Computed values

We ran DFT-r2SCAN on Rb2GeO3 (Cmc2_1) and found that its modulus of rigidity is 13 GPa and its Young's modulus E is 35 GPa.
We ran DFT-PBEsol on ZrTiGeO6 (P321) and found that its modulus of rigidity is 83 GPa and its Young's modulus E is 220 GPa.
When Zr3Ir2C2 (R-3m) is calculated with DFT-r2SCAN, the modulus of rigidity is 94 GPa and the Young's modulus E is 246 GPa.
We ran DFT-r2SCAN on AlVO4 (R-3) and found that its modulus of rigidity is 39 GPa and its Young's modulus E is 91 GPa.
When NdWN3 (Pca2_1) is calculated with DFT-r2SCAN, the modulus of rigidity is 76 GPa and the Young's modulus E is 203 GPa.
When Bi11PtTa3MoO28 (P1) is calculated with DFT-r2SCAN, the modulus of rigidity is 48 GPa and the Young's modulus E is 121 GPa.
When CsV8MoSn6Sb5 (Cmmm) is calculated with r2SCAN+rVV10, the modulus of rigidity is 37 GPa and the Young's modulus E is 89 GPa.
We ran DFT-r2SCAN on TiOsIrGa (F-43m) and found that its modulus of rigidity is 140 GPa and its Young's modulus E is 356 GPa.
We ran r2SCAN+rVV10 on RbBi2 (P6_3/mmc) and found that its modulus of rigidity is 11 GPa and its Young's modulus E is 30 GPa.
We ran r2SCAN+rVV10 on NiMnF8 (C2/m) and found that its modulus of rigidity is 21 GPa and its Young's modulus E is 53 GPa.
When Ba2(O2)5 (C2/m) is calculated with r2SCAN+rVV10, the modulus of rigidity is 10 GPa and the Young's modulus E is 27 GPa.
We ran DFT-r2SCAN on Li4MgGa2SnO8 (P4_32_12) and found that its modulus of rigidity is 81 GPa and its Young's modulus E is 201 GPa.